optPBE-vdW gives CrFe2Al (space group F-43m) (remark: doubtful) a magnetic moment of 0.6 Bohr magnetons per atom. In the lab, CrFe2Al (L21, Fm-3m) shows a saturation moment per atom of 0.417 μB (4.2 K).

PBEsol predicts that Mn3Co (space group I4/mmm) (remark: doubtful) has a lowest optical-branch frequency at the BZ center (negative for an imaginary mode) of 178.2 cm^-1.

mTASK gives a Bi atom occupying a Si lattice site in hexagonal Ti2CSi (space group P63/mmc) (1 out of 8) a density of states within about 0.4 eV of the Fermi energy of 0.351 states/eV per atom.

PBEsol gives orthorhombic Ba3Sr5Mg (space group Imm2) a ΔHf of 0.0 eV per atom.